DFT results

crystal, symmetry, functional, N(EF) including spin-orbit coupling [per eV per atom]
Al7 Au12 La2, P-6, r²SCAN, 0.38